Calculated properties

compound	symmetry	case	functional	remark	lowest resonant phonon-scattering frequency (sharp or broad, from the scattering phase shifts) [THz]
rhombohedral ZnInGaO4	R3m	Nb_In defect, ordered model, charge +2	PBEsol (partly with r2SCAN force constants) + T-matrix	not checked against measurements; the defect's scattering is probably a little low; a charged defect's resonance can depend on the cell's size; the change in the bonds probably reaches beyond the atoms calculated; the real, disordered material conducts heat much less well	1.9